Relaxed structures from a DFT study of these cases, among others:
- the reaction O(surface) + H2S(g) → S(surface) + H2O(g) on initially bare anatase TiO2(101), after replacing 0.9 O per nm² by S
- the reaction O(surface) + 1/2 S2(g) → S(surface) + 1/2 O2(g) on initially bare anatase TiO2(101), after replacing 0.9 O per nm² by S
- the reaction O(surface) + H2S(g) → S(surface) + H2O(g) on initially bare anatase TiO2(101), after replacing 1.7 O per nm² by S
- the reaction O(surface) + 1/2 S2(g) → S(surface) + 1/2 O2(g) on initially bare anatase TiO2(101), after replacing 1.7 O per nm² by S
- the reaction O(surface) + H2S(g) → S(surface) + H2O(g) on initially bare anatase TiO2(101), after replacing 2.6 O per nm² by S
- the reaction O(surface) + 1/2 S2(g) → S(surface) + 1/2 O2(g) on initially bare anatase TiO2(101), after replacing 2.6 O per nm² by S
- the reaction O(surface) + H2S(g) → S(surface) + H2O(g) on initially bare anatase TiO2(101), after replacing 3.4 O per nm² by S
- the reaction O(surface) + 1/2 S2(g) → S(surface) + 1/2 O2(g) on initially bare anatase TiO2(101), after replacing 3.4 O per nm² by S

They can include metastable forms and reference structures, such as a clean host or a free molecule. Learned potentials proposed many of the starting structures, and made any amorphous part.

The surface at one coverage (O95STi48), relaxed in r2SCAN+rVV10 with the first 36 atoms held:
144
Lattice="11.3252 0 0 0 10.2475 0 0 0 32" pbc="T T F"
O 3.773 1.525 2
O 7.548 1.525 2
O 11.323 1.525 2
O 1.885 6.649 2
O 5.661 6.649 2
O 9.436 6.649 2
O 1.886 3.627 2.66
O 5.661 3.627 2.66
O 9.436 3.627 2.66
O 3.773 8.751 2.66
O 7.548 8.751 2.66
O 11.323 8.751 2.66
Ti 3.774 3.12 2.878
Ti 7.549 3.12 2.878
Ti 11.324 3.12 2.878
Ti 1.886 8.243 2.878
Ti 5.661 8.243 2.878
Ti 9.436 8.243 2.878
Ti 3.773 0.345 3.408
Ti 7.548 0.345 3.408
Ti 11.323 0.345 3.408
O 3.773 5.083 3.402
O 7.548 5.083 3.402
O 11.323 5.083 3.402
Ti 1.885 5.469 3.408
Ti 5.66 5.469 3.408
Ti 9.435 5.469 3.408
O 1.886 10.207 3.402
O 5.661 10.207 3.402
O 9.436 10.207 3.402
O 3.773 2.171 4.378
O 7.549 2.171 4.378
O 11.324 2.171 4.378
O 1.886 7.295 4.378
O 5.661 7.295 4.378
O 9.436 7.295 4.378
O 1.886 5.042 5.448
O 3.775 10.165 5.448
O 11.322 10.165 5.448
O 5.661 5.043 5.452
O 9.436 5.043 5.452
O 7.548 10.164 5.452
Ti 3.774 1.666 6.322
Ti 7.549 1.665 6.318
Ti 11.324 1.666 6.322
Ti 1.886 6.79 6.322
Ti 5.661 6.789 6.323
Ti 9.436 6.789 6.323
O 1.886 2.067 6.381
O 5.662 2.065 6.385
O 9.435 2.065 6.385
O 3.774 7.189 6.383
O 7.549 7.191 6.381
O 11.323 7.189 6.383
O 3.775 3.564 6.928
O 7.549 3.563 6.926
O 11.322 3.564 6.928
O 1.886 8.687 6.93
O 5.662 8.688 6.929
O 9.435 8.688 6.929
Ti 1.886 3.947 6.987
Ti 5.661 3.947 6.992
Ti 9.435 3.947 6.992
Ti 3.774 9.071 6.988
Ti 7.548 9.066 6.994
Ti 11.323 9.071 6.988
O 0 0.603 7.843
O 3.772 0.603 7.843
O 7.549 0.599 7.847
O 1.886 5.727 7.843
O 5.669 5.73 7.85
O 9.428 5.73 7.85
O 1.886 3.524 8.949
O 5.665 3.526 8.955
O 9.432 3.526 8.955
O 3.784 8.646 8.952
O 7.549 8.636 8.971
O 11.314 8.646 8.952
Ti 0 0.179 9.81
Ti 3.772 0.179 9.81
Ti 7.549 0.185 9.797
Ti 1.886 5.303 9.809
Ti 5.664 5.307 9.816
Ti 9.434 5.307 9.816
O 1.886 0.562 9.866
O 5.662 0.563 9.869
O 9.435 0.563 9.869
O 3.777 5.689 9.87
O 7.549 5.696 9.897
O 11.32 5.689 9.87
O -0.001 2.062 10.409
O 3.773 2.062 10.409
O 7.549 2.059 10.424
O 1.886 7.187 10.401
Ti 1.886 2.462 10.476
Ti 5.66 2.459 10.478
Ti 9.438 2.459 10.478
O 5.664 7.183 10.45
O 9.433 7.183 10.45
Ti 0 7.585 10.479
Ti 3.772 7.585 10.479
Ti 7.549 7.592 10.516
O 1.886 4.209 11.341
O 5.667 4.207 11.349
O 9.43 4.207 11.349
O 0.005 9.336 11.345
O 3.767 9.336 11.345
O 7.549 9.35 11.356
O 1.886 1.952 12.42
O 5.637 1.955 12.42
O 9.46 1.955 12.42
O 0.026 7.085 12.417
O 3.747 7.085 12.417
O 7.549 7.145 12.514
Ti 1.886 3.775 13.392
Ti 5.644 3.786 13.384
Ti 9.454 3.786 13.384
O 0.012 4.161 13.371
O 3.761 4.161 13.371
O 7.549 4.152 13.422
Ti -0.001 8.907 13.39
Ti 3.773 8.907 13.39
Ti 7.549 8.999 13.36
O 1.886 9.291 13.393
O 5.653 9.322 13.368
O 9.444 9.322 13.368
Ti 1.886 1.006 13.925
Ti 5.637 1.023 13.929
Ti 9.46 1.023 13.929
Ti 0.007 6.13 13.914
Ti 3.766 6.13 13.914
Ti 7.549 6.079 13.937
O 7.549 0.546 14.119
O 5.635 5.607 14.1
O 9.462 5.607 14.1
O 0.008 0.497 14.158
O 3.765 0.497 14.158
O 1.886 5.616 14.155
O 1.886 2.601 14.801
O 5.634 2.614 14.802
O 9.463 2.614 14.802
O 3.792 7.726 14.792
O 11.306 7.726 14.792
S 7.549 7.784 15.4

The surface at one coverage (O94S2Ti48), relaxed in r2SCAN+rVV10 with the first 36 atoms held:
144
Lattice="11.3252 0 0 0 10.2475 0 0 0 32" pbc="T T F"
O 3.773 1.525 2
O 7.548 1.525 2
O 11.323 1.525 2
O 1.885 6.649 2
O 5.661 6.649 2
O 9.436 6.649 2
O 1.886 3.627 2.66
O 5.661 3.627 2.66
O 9.436 3.627 2.66
O 3.773 8.751 2.66
O 7.548 8.751 2.66
O 11.323 8.751 2.66
Ti 3.774 3.12 2.878
Ti 7.549 3.12 2.878
Ti 11.324 3.12 2.878
Ti 1.886 8.243 2.878
Ti 5.661 8.243 2.878
Ti 9.436 8.243 2.878
Ti 3.773 0.345 3.408
Ti 7.548 0.345 3.408
Ti 11.323 0.345 3.408
O 3.773 5.083 3.402
O 7.548 5.083 3.402
O 11.323 5.083 3.402
Ti 1.885 5.469 3.408
Ti 5.66 5.469 3.408
Ti 9.435 5.469 3.408
O 1.886 10.207 3.402
O 5.661 10.207 3.402
O 9.436 10.207 3.402
O 3.773 2.171 4.378
O 7.549 2.171 4.378
O 11.324 2.171 4.378
O 1.886 7.295 4.378
O 5.661 7.295 4.378
O 9.436 7.295 4.378
O 3.774 10.165 5.447
O 1.886 5.043 5.45
O 5.661 5.043 5.45
O 9.436 5.043 5.454
O 7.55 10.164 5.451
O 11.322 10.164 5.451
Ti 3.774 1.669 6.32
Ti 7.549 1.668 6.317
Ti 11.324 1.668 6.317
Ti 1.886 6.791 6.322
Ti 5.661 6.791 6.322
Ti 9.437 6.791 6.323
O 1.885 2.068 6.382
O 5.662 2.068 6.382
O 9.436 2.067 6.386
O 3.774 7.191 6.382
O 7.549 7.192 6.38
O 11.323 7.192 6.38
O 3.774 3.566 6.927
O 7.55 3.564 6.926
O 11.322 3.564 6.926
O 1.885 8.688 6.931
O 5.662 8.688 6.931
O 9.436 8.688 6.931
Ti 1.885 3.948 6.99
Ti 5.661 3.948 6.99
Ti 9.436 3.949 6.995
Ti 3.773 9.072 6.986
Ti 7.549 9.068 6.992
Ti 11.323 9.068 6.992
O 0 0.602 7.843
O 3.773 0.606 7.839
O 7.547 0.602 7.843
O 1.878 5.733 7.846
O 5.669 5.733 7.846
O 9.436 5.735 7.852
O 1.883 3.53 8.95
O 5.665 3.53 8.95
O 3.774 8.649 8.949
O 9.437 3.532 8.955
O 7.558 8.64 8.968
O 11.315 8.64 8.968
Ti 0 0.192 9.793
Ti 3.774 0.185 9.806
Ti 7.547 0.192 9.793
Ti 1.883 5.314 9.811
Ti 5.664 5.314 9.811
Ti 9.436 5.317 9.817
O 1.885 0.57 9.86
O 5.662 0.57 9.86
O 9.436 0.572 9.861
O 3.773 5.699 9.865
O 7.552 5.706 9.892
O 11.32 5.706 9.892
O -0.001 2.066 10.414
O 3.774 2.07 10.399
O 7.548 2.066 10.414
O 1.883 7.191 10.433
O 5.665 7.191 10.433
Ti 1.888 2.466 10.476
Ti 5.659 2.466 10.476
Ti 9.436 2.463 10.477
O 9.436 7.187 10.477
Ti -0.001 7.599 10.514
Ti 3.773 7.592 10.478
Ti 7.548 7.599 10.514
O 1.877 4.215 11.337
O 5.669 4.215 11.337
O 9.436 4.214 11.345
O 3.773 9.347 11.337
O 0.001 9.362 11.348
O 7.545 9.362 11.347
O 1.911 1.96 12.418
O 5.637 1.96 12.418
O 9.437 1.963 12.419
O 3.774 7.098 12.411
O 0.022 7.159 12.505
O 7.526 7.159 12.505
O 3.773 4.166 13.338
O 9.436 9.358 13.347
Ti 1.904 3.786 13.38
Ti 5.642 3.786 13.38
Ti 9.436 3.796 13.372
O 0.01 4.152 13.395
O 7.537 4.152 13.395
Ti 3.774 8.916 13.385
Ti 0.001 9.009 13.356
Ti 7.547 9.009 13.355
O 1.896 9.334 13.361
O 5.651 9.334 13.36
Ti 1.911 1.03 13.932
Ti 5.636 1.03 13.932
Ti 9.436 1.046 13.937
Ti 0.006 6.083 13.922
Ti 3.774 6.136 13.906
Ti 7.541 6.083 13.921
O 0.009 0.554 14.133
O 7.539 0.554 14.133
O 1.913 5.606 14.112
O 5.634 5.606 14.112
O 9.436 5.606 14.053
O 3.774 0.503 14.178
O 1.916 2.623 14.801
O 5.63 2.623 14.801
O 9.436 2.635 14.803
O 3.773 7.736 14.784
S 7.578 7.792 15.383
S 11.294 7.792 15.384

The surface at one coverage (O93S3Ti48), relaxed in r2SCAN+rVV10 with the first 36 atoms held:
144
Lattice="11.3252 0 0 0 10.2475 0 0 0 32" pbc="T T F"
O 3.773 1.525 2
O 7.548 1.525 2
O 11.323 1.525 2
O 1.885 6.649 2
O 5.661 6.649 2
O 9.436 6.649 2
O 1.886 3.627 2.66
O 5.661 3.627 2.66
O 9.436 3.627 2.66
O 3.773 8.751 2.66
O 7.548 8.751 2.66
O 11.323 8.751 2.66
Ti 3.774 3.12 2.878
Ti 7.549 3.12 2.878
Ti 11.324 3.12 2.878
Ti 1.886 8.243 2.878
Ti 5.661 8.243 2.878
Ti 9.436 8.243 2.878
Ti 3.773 0.345 3.408
Ti 7.548 0.345 3.408
Ti 11.323 0.345 3.408
O 3.773 5.083 3.402
O 7.548 5.083 3.402
O 11.323 5.083 3.402
Ti 1.885 5.469 3.408
Ti 5.66 5.469 3.408
Ti 9.435 5.469 3.408
O 1.886 10.207 3.402
O 5.661 10.207 3.402
O 9.436 10.207 3.402
O 3.773 2.171 4.378
O 7.549 2.171 4.378
O 11.324 2.171 4.378
O 1.886 7.295 4.378
O 5.661 7.295 4.378
O 9.436 7.295 4.378
O 3.773 10.164 5.449
O 7.548 10.164 5.449
O 11.323 10.164 5.449
O 1.886 5.044 5.452
O 5.661 5.044 5.452
O 9.436 5.044 5.452
Ti 3.773 1.667 6.316
Ti 7.548 1.667 6.316
Ti 11.323 1.668 6.316
Ti 1.886 6.79 6.322
Ti 5.661 6.79 6.322
Ti 9.436 6.79 6.322
O 1.886 2.068 6.384
O 5.661 2.068 6.384
O 9.436 2.068 6.384
O 3.773 7.192 6.38
O 7.548 7.192 6.38
O 11.324 7.192 6.38
O 3.773 3.564 6.925
O 7.548 3.564 6.925
O 11.323 3.564 6.925
O 1.886 8.688 6.931
O 5.661 8.688 6.931
O 9.436 8.688 6.931
Ti 1.886 3.948 6.995
Ti 5.661 3.948 6.995
Ti 9.435 3.948 6.995
Ti 3.773 9.067 6.992
Ti 7.548 9.067 6.992
Ti 11.324 9.067 6.992
O 3.773 0.602 7.84
O 7.548 0.602 7.84
O 11.323 0.602 7.84
O 1.885 5.736 7.85
O 5.661 5.737 7.85
O 9.436 5.736 7.849
O 1.886 3.535 8.95
O 5.661 3.535 8.95
O 9.436 3.535 8.95
O 3.774 8.642 8.965
O 7.549 8.642 8.965
O 11.324 8.642 8.965
Ti 3.773 0.195 9.79
Ti 7.548 0.195 9.79
Ti 11.324 0.195 9.79
Ti 1.886 5.321 9.813
Ti 5.661 5.321 9.813
Ti 9.436 5.32 9.813
O 1.886 0.574 9.855
O 5.661 0.574 9.855
O 9.436 0.575 9.855
O 3.773 5.712 9.889
O 7.548 5.712 9.89
O 11.323 5.712 9.89
O 3.773 2.071 10.405
O 7.548 2.071 10.405
O 11.324 2.071 10.405
Ti 1.886 2.468 10.476
Ti 5.661 2.468 10.476
Ti 9.436 2.467 10.476
O 1.886 7.193 10.462
O 5.661 7.193 10.462
O 9.436 7.193 10.462
Ti 3.773 7.603 10.515
Ti 7.549 7.603 10.515
Ti 11.323 7.603 10.515
O 1.885 4.217 11.335
O 5.661 4.217 11.335
O 9.435 4.217 11.335
O 3.773 9.369 11.341
O 7.548 9.368 11.341
O 11.323 9.368 11.341
O 1.886 1.961 12.416
O 5.661 1.961 12.416
O 9.436 1.961 12.416
O 3.773 7.167 12.497
O 7.549 7.167 12.497
O 11.323 7.167 12.497
O 1.886 9.361 13.345
O 5.661 9.361 13.345
O 9.436 9.361 13.345
Ti 1.885 3.787 13.371
Ti 5.661 3.787 13.371
Ti 9.436 3.788 13.371
O 3.773 4.145 13.369
O 7.548 4.145 13.369
O 11.323 4.145 13.369
Ti 3.773 9.009 13.353
Ti 7.548 9.009 13.353
Ti 11.323 9.009 13.354
Ti 1.886 1.045 13.94
Ti 5.661 1.045 13.94
Ti 9.436 1.045 13.94
Ti 3.773 6.08 13.907
Ti 7.548 6.08 13.907
Ti 11.323 6.08 13.907
O 3.773 0.554 14.15
O 7.548 0.554 14.149
O 11.323 0.554 14.15
O 1.886 5.596 14.065
O 5.661 5.596 14.065
O 9.436 5.596 14.065
O 1.885 2.635 14.804
O 5.66 2.635 14.804
O 9.435 2.635 14.804
S 3.773 7.789 15.373
S 7.548 7.789 15.373
S 11.323 7.789 15.373

The surface at one coverage (O92S4Ti48), relaxed in r2SCAN+rVV10 with the first 36 atoms held:
144
Lattice="11.3252 0 0 0 10.2475 0 0 0 32" pbc="T T F"
O 3.773 1.525 2
O 7.548 1.525 2
O 11.323 1.525 2
O 1.885 6.649 2
O 5.661 6.649 2
O 9.436 6.649 2
O 1.886 3.627 2.66
O 5.661 3.627 2.66
O 9.436 3.627 2.66
O 3.773 8.751 2.66
O 7.548 8.751 2.66
O 11.323 8.751 2.66
Ti 3.774 3.12 2.878
Ti 7.549 3.12 2.878
Ti 11.324 3.12 2.878
Ti 1.886 8.243 2.878
Ti 5.661 8.243 2.878
Ti 9.436 8.243 2.878
Ti 3.773 0.345 3.408
Ti 7.548 0.345 3.408
Ti 11.323 0.345 3.408
O 3.773 5.083 3.402
O 7.548 5.083 3.402
O 11.323 5.083 3.402
Ti 1.885 5.469 3.408
Ti 5.66 5.469 3.408
Ti 9.435 5.469 3.408
O 1.886 10.207 3.402
O 5.661 10.207 3.402
O 9.436 10.207 3.402
O 3.773 2.171 4.378
O 7.549 2.171 4.378
O 11.324 2.171 4.378
O 1.886 7.295 4.378
O 5.661 7.295 4.378
O 9.436 7.295 4.378
O 5.661 5.041 5.449
O 1.886 5.041 5.453
O 9.436 5.041 5.453
O 3.772 10.168 5.452
O 7.549 10.168 5.452
O 11.323 10.166 5.456
Ti 3.774 1.666 6.321
Ti 7.549 1.666 6.321
Ti 11.324 1.665 6.318
Ti 1.886 6.789 6.316
Ti 5.661 6.79 6.316
Ti 9.436 6.79 6.316
O 1.885 2.067 6.383
O 5.661 2.069 6.378
O 9.437 2.067 6.383
O 3.773 7.191 6.384
O 7.549 7.191 6.384
O 11.324 7.192 6.382
O 3.772 3.565 6.932
O 7.55 3.565 6.932
O 11.324 3.564 6.931
O 1.885 8.689 6.927
O 5.661 8.688 6.928
O 9.437 8.689 6.927
Ti 1.885 3.943 6.998
Ti 5.661 3.942 6.992
Ti 9.437 3.943 6.997
Ti 3.773 9.071 6.995
Ti 7.549 9.071 6.995
Ti 11.323 9.066 7.001
O 3.775 0.613 7.848
O 7.547 0.613 7.848
O 1.878 5.73 7.845
O 5.661 5.727 7.839
O 9.444 5.73 7.845
O 11.324 0.61 7.852
O 3.763 8.661 8.95
O 7.559 8.661 8.95
O 1.883 3.523 8.967
O 5.661 3.522 8.962
O 9.44 3.523 8.967
O 11.324 8.651 8.967
Ti 3.775 0.2 9.811
Ti 7.547 0.2 9.811
Ti 11.324 0.206 9.799
Ti 1.884 5.325 9.795
Ti 5.661 5.322 9.789
Ti 9.439 5.325 9.795
O 1.885 0.591 9.887
O 5.661 0.59 9.885
O 9.437 0.591 9.887
O 3.77 5.704 9.855
O 7.552 5.704 9.855
O 11.324 5.709 9.88
O 1.883 7.196 10.438
O 5.661 7.201 10.392
O 9.439 7.196 10.438
O 3.774 2.075 10.455
O 7.548 2.075 10.455
O 11.324 2.071 10.47
Ti 1.887 2.481 10.516
Ti 5.661 2.485 10.514
Ti 9.435 2.481 10.516
Ti 3.775 7.596 10.478
Ti 7.547 7.596 10.478
Ti 11.324 7.602 10.512
O 1.879 4.245 11.342
O 5.661 4.246 11.336
O 9.443 4.245 11.343
O 3.779 9.347 11.333
O 7.543 9.347 11.332
O 11.324 9.358 11.341
O 3.799 7.094 12.413
O 7.524 7.094 12.413
O 1.912 2.045 12.496
O 5.661 2.041 12.498
O 9.41 2.045 12.496
O 11.324 7.15 12.505
Ti 1.901 3.891 13.35
Ti 9.421 3.891 13.35
O 3.785 4.233 13.331
O 7.537 4.233 13.331
Ti 11.324 9.005 13.344
O 1.893 9.305 13.345
O 9.429 9.304 13.345
Ti 5.661 3.879 13.357
O 11.324 4.227 13.372
Ti 3.774 8.917 13.372
Ti 7.549 8.917 13.372
O 5.661 9.274 13.371
Ti 1.91 0.978 13.919
Ti 5.661 0.96 13.915
Ti 9.413 0.978 13.919
Ti 3.782 6.171 13.933
Ti 7.541 6.172 13.933
O 11.324 0.53 14.041
Ti 11.324 6.127 13.958
O 3.782 0.475 14.088
O 7.54 0.475 14.088
O 1.911 5.669 14.109
O 9.412 5.669 14.109
O 5.661 5.675 14.161
O 3.756 7.763 14.798
O 7.567 7.763 14.798
S 1.906 2.684 15.383
S 5.661 2.672 15.379
S 9.416 2.684 15.383
S 11.324 7.834 15.408

The surface at one coverage (O90S6Ti48), relaxed in r2SCAN+rVV10 with the first 36 atoms held:
144
Lattice="11.3252 0 0 0 10.2475 0 0 0 32" pbc="T T F"
O 3.773 1.525 2
O 7.548 1.525 2
O 11.323 1.525 2
O 1.885 6.649 2
O 5.661 6.649 2
O 9.436 6.649 2
O 1.886 3.627 2.66
O 5.661 3.627 2.66
O 9.436 3.627 2.66
O 3.773 8.751 2.66
O 7.548 8.751 2.66
O 11.323 8.751 2.66
Ti 3.774 3.12 2.878
Ti 7.549 3.12 2.878
Ti 11.324 3.12 2.878
Ti 1.886 8.243 2.878
Ti 5.661 8.243 2.878
Ti 9.436 8.243 2.878
Ti 3.773 0.345 3.408
Ti 7.548 0.345 3.408
Ti 11.323 0.345 3.408
O 3.773 5.083 3.402
O 7.548 5.083 3.402
O 11.323 5.083 3.402
Ti 1.885 5.469 3.408
Ti 5.66 5.469 3.408
Ti 9.435 5.469 3.408
O 1.886 10.207 3.402
O 5.661 10.207 3.402
O 9.436 10.207 3.402
O 3.773 2.171 4.378
O 7.549 2.171 4.378
O 11.324 2.171 4.378
O 1.886 7.295 4.378
O 5.661 7.295 4.378
O 9.436 7.295 4.378
O 1.886 5.043 5.453
O 5.661 5.043 5.453
O 9.436 5.043 5.453
O 3.773 10.166 5.453
O 7.548 10.166 5.453
O 11.323 10.166 5.453
Ti 3.774 1.665 6.316
Ti 7.549 1.665 6.316
Ti 11.324 1.665 6.316
Ti 1.886 6.789 6.316
Ti 5.661 6.789 6.316
Ti 9.436 6.789 6.316
O 1.886 2.068 6.382
O 5.661 2.068 6.382
O 9.436 2.068 6.382
O 3.773 7.192 6.383
O 7.549 7.192 6.382
O 11.324 7.192 6.382
O 3.773 3.565 6.93
O 7.548 3.565 6.93
O 11.324 3.565 6.93
O 1.886 8.689 6.93
O 5.661 8.689 6.93
O 9.436 8.689 6.93
Ti 1.886 3.942 7.001
Ti 5.661 3.942 7.001
Ti 9.436 3.942 7.001
Ti 3.773 9.066 7.001
Ti 7.548 9.066 7.001
Ti 11.323 9.066 7.001
O 3.774 0.611 7.846
O 7.549 0.611 7.846
O 11.324 0.611 7.846
O 1.886 5.735 7.846
O 5.661 5.735 7.846
O 9.436 5.735 7.846
O 1.886 3.531 8.962
O 5.661 3.531 8.962
O 9.436 3.531 8.962
O 3.774 8.655 8.962
O 7.548 8.655 8.962
O 11.324 8.655 8.962
Ti 3.774 0.212 9.796
Ti 7.549 0.212 9.796
Ti 11.324 0.212 9.796
Ti 1.886 5.335 9.796
Ti 5.661 5.335 9.796
Ti 9.436 5.335 9.796
O 1.886 0.597 9.876
O 5.661 0.597 9.876
O 9.436 0.597 9.876
O 3.773 5.721 9.876
O 7.549 5.721 9.876
O 11.324 5.721 9.876
O 3.773 2.08 10.452
O 7.549 2.08 10.452
O 11.324 2.08 10.452
Ti 1.886 2.487 10.514
Ti 5.661 2.487 10.514
Ti 9.436 2.487 10.514
O 1.886 7.204 10.452
O 5.661 7.204 10.452
O 9.436 7.204 10.452
Ti 3.773 7.611 10.514
Ti 7.549 7.611 10.514
Ti 11.324 7.611 10.514
O 1.886 4.248 11.332
O 5.661 4.248 11.332
O 9.436 4.248 11.332
O 3.774 9.371 11.332
O 7.548 9.371 11.332
O 11.324 9.371 11.332
O 1.886 2.043 12.491
O 5.661 2.044 12.491
O 9.436 2.044 12.491
O 3.774 7.167 12.491
O 7.548 7.167 12.491
O 11.324 7.167 12.491
Ti 1.886 3.885 13.344
Ti 5.661 3.885 13.344
Ti 9.436 3.885 13.344
O 3.774 4.213 13.332
O 7.549 4.213 13.332
O 11.324 4.213 13.332
Ti 3.774 9.009 13.344
Ti 7.549 9.009 13.344
Ti 11.324 9.009 13.344
O 1.886 9.337 13.332
O 5.661 9.337 13.332
O 9.436 9.337 13.332
Ti 1.886 0.999 13.932
Ti 5.661 0.999 13.932
Ti 9.436 0.999 13.932
Ti 3.774 6.122 13.932
Ti 7.549 6.122 13.932
Ti 11.324 6.122 13.932
O 3.774 0.532 14.078
O 7.549 0.532 14.078
O 11.324 0.532 14.079
O 1.886 5.656 14.078
O 5.661 5.656 14.078
O 9.436 5.656 14.079
S 1.886 2.706 15.388
S 5.661 2.706 15.388
S 9.436 2.706 15.388
S 3.773 7.83 15.388
S 7.549 7.83 15.388
S 11.324 7.83 15.388

The surface at one coverage (O87S9Ti48), relaxed in r2SCAN+rVV10 with the first 36 atoms held:
144
Lattice="11.3252 0 0 0 10.2475 0 0 0 32" pbc="T T F"
O 3.773 1.525 2
O 7.548 1.525 2
O 11.323 1.525 2
O 1.885 6.649 2
O 5.661 6.649 2
O 9.436 6.649 2
O 1.886 3.627 2.66
O 5.661 3.627 2.66
O 9.436 3.627 2.66
O 3.773 8.751 2.66
O 7.548 8.751 2.66
O 11.323 8.751 2.66
Ti 3.774 3.12 2.878
Ti 7.549 3.12 2.878
Ti 11.324 3.12 2.878
Ti 1.886 8.243 2.878
Ti 5.661 8.243 2.878
Ti 9.436 8.243 2.878
Ti 3.773 0.345 3.408
Ti 7.548 0.345 3.408
Ti 11.323 0.345 3.408
O 3.773 5.083 3.402
O 7.548 5.083 3.402
O 11.323 5.083 3.402
Ti 1.885 5.469 3.408
Ti 5.66 5.469 3.408
Ti 9.435 5.469 3.408
O 1.886 10.207 3.402
O 5.661 10.207 3.402
O 9.436 10.207 3.402
O 3.773 2.171 4.378
O 7.549 2.171 4.378
O 11.324 2.171 4.378
O 1.886 7.295 4.378
O 5.661 7.295 4.378
O 9.436 7.295 4.378
O 9.437 5.042 5.45
O 1.886 5.042 5.457
O 5.659 5.043 5.454
O 0 10.167 5.457
O 3.772 10.166 5.455
O 7.548 10.168 5.451
Ti 0 1.663 6.313
Ti 3.77 1.664 6.318
Ti 7.55 1.669 6.313
Ti 1.888 6.787 6.318
Ti 5.658 6.791 6.314
Ti 9.437 6.791 6.316
O 1.885 2.07 6.386
O 5.66 2.07 6.384
O 9.437 2.068 6.383
O 0 7.194 6.382
O 3.773 7.193 6.381
O 7.547 7.193 6.378
O -0.001 3.566 6.933
O 3.772 3.565 6.934
O 7.549 3.566 6.928
O 1.887 8.688 6.935
O 5.66 8.69 6.929
O 9.436 8.689 6.931
Ti 1.885 3.946 7.009
Ti 5.659 3.94 7.001
Ti 9.438 3.946 6.997
Ti 0 9.06 7.011
Ti 3.773 9.068 7.007
Ti 7.548 9.062 6.995
O 0.001 0.613 7.849
O 3.769 0.609 7.846
O 7.549 0.611 7.842
O 1.89 5.738 7.849
O 5.657 5.741 7.847
O 9.438 5.737 7.84
O 1.883 3.541 8.979
O 5.661 3.538 8.959
O 9.436 3.538 8.96
O 0.001 8.652 8.968
O 3.776 8.654 8.975
O 7.545 8.65 8.954
Ti 0.002 0.219 9.784
Ti 3.768 0.211 9.802
Ti 7.548 0.226 9.78
Ti 1.886 5.34 9.807
Ti 9.442 5.343 9.799
Ti 5.656 5.354 9.788
O 1.883 0.611 9.888
O 5.66 0.606 9.873
O 9.438 0.616 9.872
O 0.002 5.733 9.867
O 3.774 5.737 9.883
O 7.547 5.738 9.861
O 3.772 2.093 10.433
O 0.004 2.084 10.489
O 7.544 2.084 10.463
Ti 1.891 2.502 10.537
Ti 5.655 2.49 10.504
Ti 9.44 2.504 10.509
O 1.883 7.212 10.471
O 5.66 7.204 10.51
O 9.442 7.21 10.458
Ti 0 7.607 10.538
Ti 3.766 7.625 10.543
Ti 7.554 7.611 10.504
O 5.667 4.26 11.318
O 9.455 4.275 11.326
O 3.766 9.389 11.337
O 7.55 9.379 11.306
O 11.32 9.373 11.317
O 1.874 4.274 11.351
O 1.986 2.086 12.524
O 5.583 2.068 12.505
O 9.408 2.099 12.482
O 3.686 7.185 12.536
O 7.633 7.176 12.507
O 0 7.165 12.558
O 7.605 4.321 13.241
O 5.63 9.457 13.21
Ti 5.66 3.897 13.297
O 3.745 4.251 13.333
O 11.306 4.402 13.267
Ti 0.013 9.017 13.296
Ti 7.531 9.02 13.289
O 9.417 9.307 13.312
O 1.924 9.386 13.298
Ti 1.848 3.865 13.366
Ti 9.447 3.856 13.354
Ti 3.787 8.987 13.369
O 11.291 0.568 13.937
Ti 9.429 0.98 13.886
Ti 1.787 1.027 13.971
Ti 5.776 1.053 13.98
Ti 3.864 6.155 14.004
Ti 7.464 6.179 13.989
O 7.562 0.534 14.081
O 5.678 5.658 14.099
Ti 11.309 6.229 14.132
S 3.803 0.382 15.089
S 1.905 5.453 15.15
S 9.385 5.452 15.168
S 9.47 2.526 15.436
S 5.874 2.85 15.357
S 7.345 7.961 15.365
S 0.02 8.083 15.423
S 1.586 2.619 15.464
S 3.988 7.763 15.484
